Simulation summary

According to DFT (r2SCAN), an O atom (bonded to 1 In, 1 Ga and 1 Zn; to 2 In, 1 Ga and 1 Zn without the defect; 3.02 Å from the defect) at an O vacancy holding one H (charge +1; as H on metal; the missing O was bonded to 1 In and 3 Zn; nearest metals Zn at 1.9 Å, Zn at 2.3 Å, In at 2.6 Å, Zn at 2.9 Å and Ga at 3.2 Å) in non-crystalline InGaZnO4 formed by cooling at 270 kelvin per picosecond (remark: such values missed their lab check; a learned potential made the glass; includes a lasting rearrangement of the glass) has a quadrupole coupling C_Q of ¹⁷O of 2.93 MHz and a field-gradient asymmetry η of 0.61.
According to r2SCAN+rVV10, bis(ethylcyclopentadienyl)ruthenium adsorbed on a full inhibitor layer of methanesulfonic acid (bound by MeSO3H + OH* → CH3SO3* + H2O; 0.7 per nm²) on amorphous SiO2 with a methylated surface, used as a model of SiOCH, having 2.8 Si-CH3 and 1.4 OH per square nanometer (slab cell with a surface area of 1.45 nm²) (remark: not checked against measurements; one patch of a glass that a learned potential made; the slab may have a lower form) has a molecular adsorption energy (negative if bound) of -0.66 eV.